First-principles data

In the lab, TiAl3 (I4/mmm) shows a = 3.849 Å (tetragonal).
Q: What does revPBE+D3 give for D022 TiAl3 (I4/mmm)?
A: The unit-cell edge length a is 3.770 Å and the cell length c is 8.426 Å.